Simulation summary

[rVV10] LaH2Br (R-3m): hole effective mass m_h* harmonically averaged over directions = 0.626 m_e, VRH shear modulus G = 21.39 GPa, E_VRH = 53.60 GPa, C11 = 105.0 GPa, C12 = 29.90 GPa